According to HISS, a neutral vacant As site (8-fold site) in ZnSrBaAs2 (Cmc21, orthorhombic) (cell size N_atoms = 30) has a calculated widest gap near the Fermi level of 0.465 eV, a calculated gap between filled and empty levels of 0.371 eV, a net spin moment of the cell of 1 μB and a largest spin moment on one atom of 0.142 μB.

At the DFT (PBEsol) level, Mg substituting for Zn in CaPtZnAl2 (I4mm) (1 in 9) shows a density of states within about 0.4 eV of the Fermi level of 0.486 states/eV per atom.

At the HSE06 hybrid DFT level, Ni2FeRhO6 (R3, rhombohedral) shows a calculated widest gap near the Fermi level of 1.142 eV, a calculated gap between filled and empty levels of 0.502 eV and a largest spin moment on one atom of 4.080 μB.

According to DFT (PBEsol), RaPbTeO6 (P312) has an energy of formation of -1.53 eV/atom.